Computed values

- Ge3N4 [P31c], (0001) surface: DFT-r2SCAN surface formation energy 2.1 J/m²
- monoclinic CsFeSe₂(100) [#12]: r2SCAN+rVV10 surface formation energy 0.2 J/m²
- rhombohedral Zr₂Ti₆CrMn₆Fe₉(0001) [#166]: DFT-r2SCAN surface formation energy 2.4 J/m²
- Ca5P3 [C2/m], (130) surface: r2SCAN+rVV10 surface formation energy 1.0 J/m²
- tetragonal Zr₃SiO₈(110) [#121]: DFT-r2SCAN surface formation energy 1.5 J/m²
- monoclinic Si₃B₁₀C(010) [#8]: DFT-r2SCAN surface formation energy 3.4 J/m²
- hexagonal V₃W₂B₄C₃(101̄5) [#187]: DFT-r2SCAN surface formation energy 3.2 J/m²
- cubic Ta₄H₃(211) [#220]: DFT-r2SCAN surface formation energy 2.2 J/m²
- hexagonal Zr₅Pt₃C(101̄0) [#193]: DFT-r2SCAN surface formation energy 2.0 J/m²
- BaSrVWO6 [R-3], (01-15) surface: DFT-r2SCAN (remark: may be polar) surface formation energy 1.0 J/m²
- Zr3O [P6222], (11-21) surface: DFT-PBEsol surface formation energy 2.0 J/m²
- Co3NiAlSi3 [P21], (012) surface, no spin: DFT-r2SCAN surface formation energy 2.2 J/m²
- orthorhombic Ni₃MnFe₂O₈(110) [#74]: DFT-r2SCAN surface formation energy 1.6 J/m²
- MnNi2 [I4/mmm], (102) surface: DFT-r2SCAN surface formation energy 2.2 J/m²
- cubic Sr₃Tc₄O₁₂(211) [#229]: DFT-r2SCAN surface formation energy 1.4 J/m²
- tetragonal Ta₄Ir₅As₅(312) [#82]: DFT-PBEsol (remark: may be polar) surface formation energy 1.9 J/m²